Formula	Space group	Case	Theory	Remark	Result
amorphous InGaZnO4 of low density (4.75 g/cm³)	-	O atom (neighbours Ga at 1.87 Å (which has 4 O), In at 2.11 Å (4 O), In at 2.12 Å (5 O); 3.29 Å from the defect) at an O vacancy (charge 0; the missing O was bonded to 3 In and 1 Ga; nearest metals In at 1.6 Å, In at 2.2 Å, In at 2.5 Å, Ga at 2.6 Å and Zn at 3.4 Å), 1 eV broadening, energy scale calibrated to ZnO's measured peak	LAK with a full core hole on r2SCAN geometries	not checked against measurements; a learned potential made the glass	peak absorption cross section at the oxygen K edge (1st peak out of 3) 1.05 Mb; O K-edge absorption cross section at the 2nd of 3 peaks 0.52 Mb; peak absorption cross section σ_peak at the oxygen K edge (3rd peak out of 3) 0.54 Mb
monoclinic HfO2	P21/c	C on O's site next to Sn on Hf's site, on the O site with 3 Hf neighbours at a mean 2.08 Å, net spin 1 μB at charge +1 and 2 μB at charge 0	HISS	one charge is never the lowest (negative U); the spin is unsure; such values missed their lab check	E_rel (q = +1, from the q = 0 geometry) 2.56 eV